Computed values

DD-PBE0 on HSE06 geometries gives a H interstitial in diamond cubic Si (charge 0, spin 1/2, about D3d symmetry, nucleus: Si with 4 Si at 2.36 Å, 6.68 Å from the atom with the most spin, mean of 6 alike) (remark: this charge is never the stable one; probably depends on the cell's size) a net unpaired spin inside the atomic Voronoi polyhedron of 0.001 electrons.